According to r2SCAN, Nb2Os3Sn2 (R3m, rhombohedral) has a calculated band gap of 0.26 eV. According to HSE06, Fe4CoNi15 (P4/mmm) (-2% uniaxial strain along [110]) has a calculated band gap of 0.00 eV.